Computed values

orthorhombic Ba3AlF9 (#62), Ti on the Al site by r2SCAN with HSE06 band edges → ZPL (h⁺ capture at q = 0) 4.94 eV, classical energy barrier for hole capture by multiphonon emission at charge 0 1.40 eV, free-to-bound emission peak (radiative hole capture, initial q = 0) 3.16 eV
SnNb2O6 (C2/c), interstitial Nb by r2SCAN with HSE06 band edges → ZPL (h⁺ capture at q = +3) 1.52 eV, reorganisation energy λ for hole capture by a centre of charge +3 0.86 eV, mean phonon energy ħω for hole capture at q = +3 60 meV, lower bound on the electron–phonon coupling strength (Huang–Rhys S) for hole capture at defect charge +3 14.3, classical energy barrier for hole capture by multiphonon emission at charge +3 0.13 eV, free-to-bound emission peak (radiative hole capture, initial q = +3) 0.66 eV
1T-SnSe2 (P-3m1), N on Se's site by r2SCAN+rVV10 with HSE06 band edges → ZPL (h⁺ capture at q = -1) 0.78 eV, reorganisation energy λ for hole capture by a centre of charge -1 0.42 eV, mean phonon energy ħω for hole capture at q = -1 19 meV, lower bound on the electron–phonon coupling strength (Huang–Rhys S) for hole capture at defect charge -1 21.9, classical energy barrier for hole capture by multiphonon emission at charge -1 0.07 eV
molybdenite (MoS2) (#194), Ti on the Mo site by r2SCAN+rVV10 with HSE06 band edges → ZPL (h⁺ capture at q = -2) 0.81 eV, reorganisation energy λ for hole capture by a centre of charge -2 0.01 eV, free-to-bound emission peak (radiative hole capture, initial q = -2) 0.79 eV, 300 K emission peak width (FWHM) for capture of a VBM hole by the -2 charge state 0.06 eV
stannite Cu2CdSnS4 (I-42m), Cu on Sn's site by HSE (remark: further charges may be stable) → ZPL (h⁺ capture at q = -2) 0.71 eV, reorganisation energy λ for hole capture by a centre of charge -2 0.09 eV, free-to-bound emission peak (radiative hole capture, initial q = -2) 0.63 eV, 300 K emission peak width (FWHM) for capture of a VBM hole by the -2 charge state 0.16 eV
Mg3Nb2O8 (Cmce), Nb on Mg's site, site 4a at 0 0 0 by r2SCAN with HSE06 band edges → ZPL (h⁺ capture at q = +1) 3.45 eV, reorganisation energy λ for hole capture by a centre of charge +1 0.71 eV, mean phonon energy ħω for hole capture at q = +1 88 meV, lower bound on the electron–phonon coupling strength (Huang–Rhys S) for hole capture at defect charge +1 8.1, classical energy barrier for hole capture by multiphonon emission at charge +1 2.65 eV, free-to-bound emission peak (radiative hole capture, initial q = +1) 2.74 eV
rhombohedral Ba2MgC6O6N6 (#148), O antisite on the N site by r2SCAN with HSE06 band edges (remark: further charges may be stable) → ZPL (h⁺ capture at q = -1) 4.15 eV, reorganisation energy λ for hole capture by a centre of charge -1 1.62 eV, mean phonon energy ħω for hole capture at q = -1 98 meV, classical energy barrier for hole capture by multiphonon emission at charge -1 0.98 eV, free-to-bound emission peak (radiative hole capture, initial q = -1) 2.53 eV, 300 K emission peak width (FWHM) for capture of a VBM hole by the -1 charge state 0.96 eV
tetragonal scheelite BiVO4, vanadium vacancy defect by r2SCAN with HSE06 band edges → ZPL (h⁺ capture at q = -2) 1.81 eV